Task: estimate the r2SCAN+rVV10 result for a 3-layer stack of α-In2Se3-type Ga2Se3 (fourfold side down) in AbBcA BaAcB AbBcA stacking (atomic planes listed from the bottom, A/B/C for anions and a/b/c for cations) (remark: not checked against measurements).
Answer: magnitude of the vacuum-level difference across a freestanding α-In$_2$Se$_3$-type Ga$_2$Se$_3$ layer on this lattice 1.285 V